Calculated properties

PtPuBr6 in C2/m; r2SCAN+rVV10; Pt–Br nearest-neighbor distance 2.46 Å; Pu–Br nearest-neighbor distance 2.68 Å
Cs$_2$Th$_2$S$_5$ in Cmce; HSE06 hybrid DFT; calculated band gap 1.96 eV
LaCoSn in C2/m; r2SCAN meta-GGA; ΔH$_f$ -0.44 eV per atom
HfZrCu in Cmcm; r2SCAN meta-GGA; volume-normalized absorption cross section of a small nanosphere in water (400–700 nm) 13 μm²/μm³; volume-normalized absorption cross section of a small nanosphere in water (700–1350 nm) 4.8 μm²/μm³
Ba$_3$Ag$_2$Al$_7$ in R-3m; r2SCAN meta-GGA; average Bader volume of Ba 26.2 Å3; average Bader volume of Ag 25.4 Å3; average Bader volume of Al 22.1 Å3
MgNi$_2$PdN in P4/mmm; r2SCAN meta-GGA; stiffness matrix element C$_{11}$ 325 GPa; stiffness matrix element C$_{12}$ 151 GPa; stiffness matrix element C$_{13}$ 91.6 GPa; stiffness matrix element C$_{33}$ 247 GPa; stiffness matrix element C$_{44}$ 46.7 GPa; stiffness matrix element C$_{66}$ 67.8 GPa
SnF$_4$ in I4$_1$/amd; r2SCAN meta-GGA; tin 5s occupation number per atom 0.6; band center ε_5s − E$_{VBM}$ of occupied Sn states -5.63 eV; tin 5p occupation number per atom 0.7; band center ε_5p − E$_{VBM}$ of occupied Sn states -3.30 eV; fluorine 2p occupation number per atom 5.6; band center ε_2p − E$_{VBM}$ of occupied F states -1.63 eV
SmCo₂Si₂ in I4/mmm, tetragonal; r2SCAN meta-GGA; average Sm Bader charge 1.56 e; average Co Bader charge -0.59 e; average Si Bader charge -0.18 e
BaZnAs$_2$O$_7$ in P2$_1$/c; r2SCAN meta-GGA; calculated band gap 3.81 eV
BaPd$_4$In$_6$ in I-42m; r2SCAN meta-GGA; interband ε$_2$ at 3 eV 10; interband ε$_2$ at 5 eV 5.1
K$_2$ZnH$_4$ in Pnma; r2SCAN meta-GGA; V$_{zz}$ at the Zn nucleus 0.85 ×10²¹ V/m²; asymmetry parameter of the electric field gradient at Zn 0.52; magnitude of e²qQ/h at the Zn site 2.52 MHz; highest Zn NQR frequency 0.721 MHz
RbMgCd$_3$Sb$_3$ in Pmm2; r2SCAN+rVV10; average Bader volume of Rb 31.2 Å3; average Bader volume of Mg 7.8 Å3; average Bader volume of Cd 24.4 Å3; average Bader volume of Sb 44.6 Å3
LiNpF$_4$ in C2/c; r2SCAN meta-GGA; total magnetic moment per atom 0.00 μB/atom
La$_3$Ru$_2$B$_2$N$_3$ in I4/mmm; r2SCAN meta-GGA; orbital-resolved DOS at E$_F$ for La 5d (eV⁻¹ per La atom) 0.18; orbital-resolved DOS at E$_F$ for La 4f (eV⁻¹ per La atom) 0.025; orbital-resolved DOS at E$_F$ for Ru 4d (eV⁻¹ per Ru atom) 1.01; orbital-resolved DOS at E$_F$ for B 2p (eV⁻¹ per B atom) 0.18; orbital-resolved DOS at E$_F$ for N 2p (eV⁻¹ per N atom) 0.054
Y$_5$TeSe$_4$ in C2/m; r2SCAN+rVV10; real part of the dielectric constant at a wavelength of 633 nm -4.8; imaginary permittivity ε″ at 633 nm 3.2
Ag$_7$Al$_2$ in P-3m1; r2SCAN meta-GGA; ω$_p$ 8.37 eV; RMS Fermi velocity 13.2 ×10⁵ m/s; product of resistivity and mean free path 9.44 ×10⁻¹⁶ Ω m²; minimum unscreened plasma frequency 7.88 eV; largest principal plasma frequency 8.61 eV; resistivity scaling figure of merit ρλ for the best axis 8.88 ×10⁻¹⁶ Ω m²
C$_4$H$_4$BrCuO$_4$PS in P2$_1$/c; r2SCAN+rVV10; H–O nearest-neighbor distance 0.97 Å; H–C nearest-neighbor distance 1.08 Å; shortest C–C bond length 1.36 Å; P–O nearest-neighbor distance 1.52 Å; C–S nearest-neighbor distance 1.71 Å; Cu–O nearest-neighbor distance 1.89 Å
Ca$_3$AuIn$_3$Si$_2$ in P-62m; r2SCAN meta-GGA; real part of the dielectric constant at a wavelength of 633 nm 11; imaginary permittivity ε″ at 633 nm 30
LaScGe in I4/mmm; r2SCAN meta-GGA; ρλ figure of merit along the worst transport axis 77.6 ×10⁻¹⁶ Ω m²; spin polarization of the current 55 %
antiperovskite FeCo$_3$N; r2SCAN meta-GGA; incompressibility 235 GPa
SrB3O4(OH)3 in P21/c; r2SCAN meta-GGA; volume per atom 9.3 Å³/atom
SrCuSi$_2$ in Pnma; r2SCAN meta-GGA; interband ε$_2$ averaged over 800–2500 nm 19
Mg$_2$Au$_4$Zn$_3$ in C2/m; r2SCAN meta-GGA; average Mg Bader charge 1.63 e; average Au Bader charge -1.04 e; average Zn Bader charge 0.30 e
C$_{10}$H$_{20}$I$_8$S$_4$ in P-1; r2SCAN+rVV10; electron band mass 7.50 m_0